According to HSE06, C5H4N2O5Pb (P21/c) has a computed least direct gap of 4.56 eV, a computed band gap with spin-orbit coupling of 4.52 eV and a computed least direct gap with spin-orbit coupling of 4.52 eV.
According to r2SCAN+rVV10, CdH3SI3 (Pm, No. 6) has a computed least direct gap of 2.60 eV and a computed band gap with spin-orbit coupling of 2.30 eV.
According to HSE06, RbAg2VO4 (I-42m) has a computed least direct gap of 2.91 eV and a computed band gap with spin-orbit coupling of 2.76 eV.
At the HSE06 level, MnSb2F8 (C2/m, No. 12) shows a computed least direct gap of 5.23 eV and a computed band gap with spin-orbit coupling of 5.11 eV.
At the HSE06 level, Cd4OS3 (Pmn21, No. 31) shows a computed least direct gap of 1.77 eV and a computed band gap with spin-orbit coupling of 1.77 eV.
According to HSE06, C12H13O9Rb (P-1, No. 2) has a computed least direct gap of 5.55 eV and a computed band gap with spin-orbit coupling of 5.52 eV.
At the r2SCAN+rVV10 level, GaTeI (Pmn21) shows a computed least direct gap of 2.02 eV and a computed band gap with spin-orbit coupling of 1.49 eV.
According to HSE06, scheelite-type NaLaMo2O8 (I-4, No. 82) has a computed least direct gap of 5.05 eV and a computed band gap with spin-orbit coupling of 4.98 eV.